DFT results

- monoclinic Hf2Ti3Mo3N8 (Pm), under 15 GPa: SevenNet-l3i5 (machine-learned potential) V/N 10.0 Å³/atom